Simulation summary

N_O near the a-Al2O3/a-InGaZn4O7 interface, at a depth of 2.2 Å in amorphous InGaZn4O7 from interface 1 | r2SCAN meta-GGA (remark: one site in one model; a metastable level in HSE06; the glass itself may hold the carrier; the same calculation in HSE06 missed its lab check) | thermodynamic charge-state transition energy (+1/0) measured from the valence band top of amorphous InGaZn4O7: 0.07 eV
N_O near the a-HfO2/a-InGaZn4O7 interface, distance to interface 2 = 4.0 Å, in a-InGaZn4O7, nearest neighbors 1 × Ga, 2 × Zn | TASK (remark: one site in one model; the glass itself may hold the carrier; not converged with the cell's size; the same calculation in HSE06 missed its lab check) | thermodynamic charge-state transition energy (+2/0) measured from the valence band top of amorphous InGaZn4O7: 0.93 eV | thermodynamic charge-state transition energy (0/-1) measured from the valence band top of amorphous InGaZn4O7: 1.42 eV